Calculated properties

PBEsol gives a (1 1 0)-oriented cubic TaMn$_{2}$Ge surface in Fm$\bar{3}$m (10.4 Å thick film) a work function of 4.54 eV.